Crystal	Space group	System	Theory	Result
Ca6SO2I6	P-31m	-	r²SCAN+D3(BJ)-ATM	minimum optical phonon frequency ω_min at the Γ point (imaginary modes negative) 26.60 cm⁻¹; orientationally averaged electronic relative permittivity εr,∞ 4.085; n_avg (long-wavelength limit, mean over directions) 2.021; birefringence n∥ − n⊥ relative to the optic axis -0.071
Ti₄InSiN₂	P6̄m2	-	PET-MAD-S 1.6 (machine-learned potential)	minimum optical phonon frequency ω_min at the Γ point (imaginary modes negative) 83.80 cm⁻¹
rock-salt InN	Fm-3m	-0.8% biaxial strain in the (001) plane	GFN1-xTB (tight binding)	minimum optical phonon frequency ω_min at the Γ point (imaginary modes negative) 244.5 cm⁻¹
C2H2N6O4	P21/c	at 3 GPa	rVV10	minimum optical phonon frequency ω_min at the Γ point (imaginary modes negative) 47.71 cm⁻¹
Ag₄Ga₄SeSTe₆	Pm	-	PET-MAD-S 1.6 (machine-learned potential)	minimum optical phonon frequency ω_min at the Γ point (imaginary modes negative) -34.62 cm⁻¹
V2Ru3	I4/mmm	-	MACE-MPA-0 (machine-learned potential)	minimum optical phonon frequency ω_min at the Γ point (imaginary modes negative) 43.37 cm⁻¹
SrNiPdAlSi	Pma2	-	MACE-MPA-0 (machine-learned potential)	minimum optical phonon frequency ω_min at the Γ point (imaginary modes negative) 65.72 cm⁻¹
body-centered tetragonal niobium(IV) oxide	I4₁/a	biaxially strained by +1% in the (001) plane	DFT (r2SCAN)	minimum optical phonon frequency ω_min at the Γ point (imaginary modes negative) 74.04 cm⁻¹
CoRuAgCu	Pmm2	-	DFT-PBEsol	minimum optical phonon frequency ω_min at the Γ point (imaginary modes negative) 90.55 cm⁻¹
Ca₃Mg₃In₂Ga	P6̄2m	-	hybrid DFT (HSE06)	minimum optical phonon frequency ω_min at the Γ point (imaginary modes negative) 81.82 cm⁻¹
Zr₄N₂O₅	I4cm	-	HISS	minimum optical phonon frequency ω_min at the Γ point (imaginary modes negative) 142.7 cm⁻¹
La₃PbB	Pm3̄m	-	PET-OMat-S (machine-learned potential)	minimum optical phonon frequency ω_min at the Γ point (imaginary modes negative) 26.62 cm⁻¹